Compound  Space group  System  Method  Remark  Result
(100) Sr3PdP4 surface  #71  film 11.5 angstroms in thickness  r2SCAN+SOC  doubtful: it includes the strain energy of another functional's geometry  surface energy 1.05 J/m²
(100) Pu2Rh2In surface  #127  film 3.7 angstroms in thickness  DFT-PBEsol  -  density of states within about 0.2 eV of the Fermi level 3.745 states/eV per atom; spin polarisation near the Fermi level 83.89 %; largest spin moment on one atom 4.766 μB
NaSrBi  #189  -  DFT-HSE06  -  volume 33.6 Å³ per atom
(101) Fe2PtPdNi2 surface  #123  film 10.2 angstroms in thickness  MACE-MPA-0 (machine-learned potential)  -  surface energy 2.00 J/m²
wurtzite-derived magnesium germanium nitride  -  vanadium replacing Ge, 1 in every 8 substituted  DFT-r2SCAN  -  substitution energy -1.18 eV
Ta6Mo  I4/mmm  (001) surface, 11.5 Å film  DFT-HSE06  -  density of states within about 0.2 eV of the Fermi level 0.715 states/eV per atom
InGa2AlAs4  #82  -  DFT-PBEsol  -  formation energy -0.31 eV per atom
HgAl2Po4  #82  neutral Vac_Hg, 35 atoms/cell  DFT-HSE06  -  calculated widest gap near the Fermi level 0.866 eV
PdTe2  P-3m1  Zr substituting for Pd, 1 in 9  DFT-HSE06  doubtful: it includes the strain energy of another functional's geometry  substitution energy -0.47 eV
CoNiAl3  #44  -  MACE-MPA-0 (machine-learned potential)  -  lowest optical phonon at the zone centre (negative if imaginary) 94.46 cm⁻¹
Rb2NaRhCl6  #164  -  DFT-PBEsol  without LO-TO splitting  highest zone-center phonon 321 cm⁻¹
Zr6IrSb2  P31m  neutral Sb-on-Zr antisite (14-fold site), 27-atom cell, from the pure elements  DFT-r2SCAN  -  formation energy 0.89 eV